First-principles data

formula; case; method; remark; result
zinc-blende ZnS(110), with one H2S for each top Zn, a third of them split into SH and H; "Hf atom (in Cl3Hf; bonded to 3 Cl, and to 3 S of the surface) of the adsorbed product of the step S-H* + HfCl4 → S-HfCl3* + HCl, coverage 0.82 × 10¹⁴ cm⁻²"; r²SCAN ΔSCF on r²SCAN+rVV10 geometries; "not checked against measurements; the surface is metastable, as it has a lower form; the product may have lower forms; less sure for a transition metal in a compound"; Hf 4f7/2 binding-energy shift excluding final-state relaxation, relative to Hf coordinated to 4 Cl in gaseous HfCl4 -0.68 eV
(2×1)-reconstructed Si(100) surface with one Si–NH2 and one Si–H per dimer, all Si–NH2 on the same side of the row; Hf atom (bonded to 4 Cl, and to 2 N of the surface) of intact adsorbed HfCl4, coverage 0.85 × 10¹⁴ cm⁻²; r²SCAN ΔSCF on r²SCAN+rVV10 geometries; "not checked against measurements; less sure for a transition metal in a compound"; Hf 4f7/2 binding-energy shift excluding final-state relaxation, relative to Hf coordinated to 4 Cl in gaseous HfCl4 -1.57 eV
Si0.5Ge0.5(100)-(2×1) with the dangling bond of every dimer atom saturated by one H; "Hf atom (in Cl3Hf; bonded to 3 Cl, and to Si of the surface) of the adsorbed product of the step Si-H* + HfCl4 → Si-HfCl3* + HCl, coverage 0.82 × 10¹⁴ cm⁻²"; r²SCAN ΔSCF on r²SCAN+rVV10 geometries; "not checked against measurements; one random arrangement of the alloy; the product may have lower forms; less sure for a transition metal in a compound"; Hf 4f7/2 binding-energy shift excluding final-state relaxation, relative to Hf coordinated to 4 Cl in gaseous HfCl4 -0.51 eV
α-cristobalite SiO2(101) with 4.9 single silanols per nm²; "Hf atom (in C6H20Hf2N3O3; bonded to 3 O, and to 2 O of the surface) of the adsorbed product of the step Hf-O-H* + Hf(NMe2)4 → Hf-O-Hf(NMe2)3* + HNMe2 (earlier: HfCl4 binds at O-H and loses Cl as HCl, then H2O replaces the grafted group's Cl with OH, releasing HCl (three times)), coverage 0.61 per nm²"; r²SCAN ΔSCF on r²SCAN+rVV10 geometries; "not checked against measurements; the product may have lower forms; less sure for a transition metal in a compound"; initial-state part of the Hf 4f7/2 shift (relative to Hf bonded to 4 N in gaseous Hf(NMe2)4) 2.27 eV